First-principles data

Task: estimate the CCSD(T)//ωB97X-D3(BJ) result for the gas-phase dissociative ionization e⁻ + SiBrI → SiBr + I⁺ + 2 e⁻ (remark: not checked against measurements).
Answer: thermochemical threshold energy at 0 K 13.07 eV

Q: What does DD-RSH-CAM give for the point defect Ru_{Y} in monoclinic yttrium aluminum nitride YAl3N4 (space group Cm) (an ordered alloy) (remark: less sure for a partly filled d or f shell; a charge may not be stable)?
A: The transition level above valence band (-1/-2) is 4.19 eV and the transition level below conduction band (-1/-2) is 0.08 eV.

Q: What does HSE06-D3//r²SCAN+rVV10 give for 1-dimethylamino-2-propanol adsorbed on α-cristobalite SiO2(101) with 4.9 single silanols per nm² (coverage 0.61 per nm², intact) (remark: the same calculation in r2SCAN+rVV10 missed its lab check)?
A: The adsorption energy (negative if bound) is -1.22 eV.

Task: estimate the ωB97M-V/SMD//B3LYP-D4 result for the transition state in the aqueous cleavage of the Sc-O bond of Sc(OH)2(H2O)-OSc(OH)2(H2O) (a cluster model of Sc2O3) by water (3 further explicit waters, in pure water, hydrolysis; at this point: Sc-O breaks).
Answer: Sc-O Wiberg bond order (bond to the leaving group) 0.08, intrinsic atomic orbital charge on the central Sc 1.40 e and intrinsic atomic orbital charge on the leaving O -0.88 e

Task: estimate the r²SCAN+rVV10 on r²SCAN geometries result for an extra Al atom in densified amorphous SiO2 (Fermi level at mid-gap) (remark: not checked against measurements; the glass is a bond-switching model).
Answer: most stable charge state 1 e

Q: What does RPBE//r²SCAN+rVV10 give for an inhibitor layer of methanethiol (bound by MeSH → CH3S* + ½ H2) on clean (0001) facet of Ru (1.57 nm² cell) (remark: r2SCAN+rVV10 missed its lab check on layers' densities and losses)?
A: The reaction energy per added molecule (from 0 to 0.6 per nm²) is -1.64 eV, the reaction energy per added molecule (from 0.6 to 1.3 per nm²) is -1.51 eV, the reaction energy per added molecule (from 1.3 to 2.5 per nm²) is -1.40 eV, the reaction energy per added molecule (from 2.5 to 3.2 per nm²) is -1.22 eV, the reaction energy per added molecule (from 3.2 to 4.4 per nm²) is -1.18 eV and the reaction energy per added molecule (from 4.4 to 5.1 per nm²) is -0.35 eV.

Task: estimate the RPBE result for an isolated Cu adatom on an (311)-oriented fcc Cu surface (in a larger cell of 165 sites, ideal cut) (remark: the same calculation in r2SCAN missed its lab check).
Answer: migration barrier (along [0-11]) 0.28 eV and migration barrier (across [0-11]) 0.84 eV

Q: What does ωB97M-V//PBE0-D3(BJ) give for the gas-phase reaction RuF5 → RuF4 + F (remark: not checked against measurements)?
A: The bond dissociation enthalpy at 298 K is 243.8 kJ/mol, the Gibbs energy of reaction at 298 K and 1 bar is 202 kJ/mol, the Gibbs energy of reaction at 500 K and 1 bar is 173 kJ/mol and the Gibbs energy of reaction at 700 K and 1 bar is 145 kJ/mol.

Task: estimate the CCSD(T)//PBE0-D3(BJ) result for the gas-phase reaction AgCl(C2H4) → AgCl + C2H4 (remark: not checked against measurements).
Answer: bond dissociation enthalpy at 298 K 116.1 kJ/mol

Task: estimate the ωB97M-V//ωB97X-D3(BJ) result for the electron-induced dipolar dissociation of gaseous SeO2F into O⁻ and SeOF⁺ (remark: not checked against measurements).
Answer: thermochemical threshold energy at 0 K 10.78 eV

Task: estimate the r²SCAN result for an O atom (bonded to 1 In, 1 Ga and 1 Zn; 3.26 Å from the defect) at interstitial H (charge -1; as H on metal; nearest metals Zn at 1.7 Å, Zn at 2.1 Å, Ga at 2.5 Å, In at 3.2 Å and Zn at 3.4 Å) in non-crystalline In–Ga–Zn oxide with [In]:[Ga]:[Zn] = 1:3:2 (remark: not checked against measurements; a learned potential made the glass; usually not the lowest form at this charge; without the cell's charged background, about 0.2 eV higher per unit of positive charge; with the core hole its sign may differ).
Answer: initial-state O 1s binding-energy shift (relative to its element's mean in the defect-free film) -0.13 eV and initial-state O 1s binding-energy shift (relative to the same atom without the defect) 0.01 eV

Q: What does r²SCAN+rVV10 give for hexafluorobutadiene adsorbed on fluorinated β-Ga2O3(010), with 2.9 terminal F and 8.7 bridging F per nm² (coverage 0.73 per nm², intact) (remark: the surface is metastable, as it has a lower form)?
A: The deformation energy of the surface is 0.15 eV, the deformation energy of the adsorbate is 0.12 eV, the interaction energy of the deformed adsorbate and surface is -1.28 eV and the nonlocal dispersion term of the adsorption energy is -0.43 eV.

Q: What does transition-state theory on r²SCAN+rVV10 (no better than guessing on published processes) give for the initial uptake of (cyclopentadienyl)tris(dimethylamido)hafnium with no inhibitor on bare TiN(100) versus amorphous SiO2 with 4.1 OH per nm² (precursor at 10 Pa) (remark: this method missed its lab check on sticking probabilities; first steps on ideal surfaces, not a film's selectivity; one patch of a glass that a learned potential made; the limits are for a further step that takes 1 s or no time; the slab has a lower form; this approach missed its lab check on selectivity; uptake on TiN(100) may be too high)?
A: The lower limit of log10 of the uptake rate on TiN(100) over that on SiO2 (250 °C) is -1.7, the lower limit of log10 of the uptake rate on TiN(100) over that on SiO2 (350 °C) is -5.2, the upper limit of log10 of the uptake rate on TiN(100) over that on SiO2 (250 °C) is 0.0 and the upper limit of log10 of the uptake rate on TiN(100) over that on SiO2 (350 °C) is -1.4.

Q: What does PBE0-D3(BJ)/SMD//B3LYP-D4 give for the process H2O + GeH(SiH3)3 → GeH(OH)(SiH3)2 + SiH4 in the aqueous phase (undissociated molecules at 1 mol/L in pure water, no explicit solvent) (remark: checked against only a few measurements)?
A: The Gibbs energy of reaction at 25 °C is 21.6 kJ/mol.

Task: estimate the RPBE + defect scattering theory result for Cl incorporated on the Al sublattice in AlRh (space group No. 221) (remark: not checked against measurements; may not be converged with the cell's size).
Answer: residual resistivity in the dilute limit 19.7 μΩ cm per at.%

Task: estimate the ωB97M-V//ωB97X-D3(BJ) result for dissociative electron ionisation of isolated In(O2CH) (products: In⁺, O2CH, 2 e⁻) (remark: not checked against measurements).
Answer: thermochemical threshold energy at 0 K 10.27 eV

Task: estimate the r²SCAN-D4//ωB97X-D3(BJ) result for gaseous B(GeH3)Cl2 (name: dichloro(germyl)borane) (remark: not checked against measurements).
Answer: vertical ionization energy 10.09 eV, adiabatic ionization energy 9.31 eV, vertical electron affinity 0.50 eV, adiabatic electron affinity 0.94 eV and anion vertical detachment energy 1.56 eV

Task: estimate the RPBE on rescaled PBEsol geometries result for the (9 9 -2) surface plane of cubic Mo (space group Im-3m) (unreconstructed, vicinal to (110)) (remark: not checked against measurements).
Answer: work function 4.18 eV

Q: What does optB88-vdW//r²SCAN+rVV10 give for the reaction O-H* + Mo(PhEt)2 → O-Mo(PhEt)(PhEt·H)* (Mo(PhEt)2 = bis(ethylbenzene)molybdenum) at a full inhibitor layer of butylphosphonic acid (bound by BuPO3H2 + OH* → PC4H10O3* + H2O; 5.4 per nm²) on amorphous Al2O3 with 7.2 OH per nm² (1.11 nm² cell) (remark: not checked against measurements; a surface atom is drawn up, over an unknown barrier; from a constrained structure, not a true saddle; one patch of a glass that a learned potential made; the reference layer relaxed to a lower form; the slab has a lower form)?
A: The transition-state energy (relative to the separated reactants) is 15.74 eV and the shift of the transition-state energy by the inhibitor (inhibited less uninhibited surface, each at its best site) is 15.71 eV.

Task: estimate the HSE result for a Hf atom (bonded to 6 O at 1.97 to 2.68 Å; 3.1 Å into the amorphous HfSiO4 from the interface) in a stack of HfSiO4/Si(001) interface (remark: one small model of the interface).
Answer: intrinsic-atomic-orbital (IAO) charge of Hf (ground state) 1.64 e

Q: What does r²SCAN+rVV10 give for the reaction SiHCl3(g) → SiHCl2* + Cl* (dissociative adsorption; SiHCl2 goes to the C atom and Cl to the Si atom) at an atom of a step's edge and a top atom bonded to it (bare Si and bare C) on otherwise H-covered 4H-SiC(000-1) with bilayer steps (2.62 nm² cell)?
A: The length of the new Si-C bond in the product is 1.85 Å and the length of the new Cl-Si bond in the product is 2.11 Å.

Q: What does r²SCAN give for interstitial Cr in zinc-blende ZnSe (space group F-43m)?
A: The Bader charge of the Cr atom (defect charge +2) is 1.09 e and the Bader charge of the Cr atom (defect charge +1) is 0.79 e.

Task: estimate the LAK on r²SCAN geometries result for a Zn atom (with a share of the trapped electrons; neighbours O at 1.92, 1.96 and 2.33 Å; nearest metal In at 2.61 Å; 2.41 Å from the defect) at interstitial H (charge -1; as a hydroxyl; nearest metals Zn at 2.4 Å, In at 2.7 Å, In at 2.8 Å, Ga at 2.9 Å and In at 3.1 Å) in amorphous In-Ga-Zn oxide (In:Ga:Zn = 2:2:1) (remark: such values missed their lab check; a learned potential made the glass; metals trap two of the electrons, and in HSE06 such forms are almost never as stable as charge +1).
Answer: quadrupole coupling C_Q of ⁶⁷Zn 32.9 MHz and field-gradient asymmetry η 0.34

Task: estimate the r²SCAN with semicore states result for an O atom (bonded to 2 Ga and 1 Zn at 1.83 to 2.00 Å) (the lower in coupling of 2 such) in Ga-Zn-O in the amorphous phase (Ga:Zn at. ratio 1:1) (defect-free, quenched sample 1) (remark: such values missed their lab check; a learned potential made the glass).
Answer: quadrupole coupling C_Q of ¹⁷O 5.20 MHz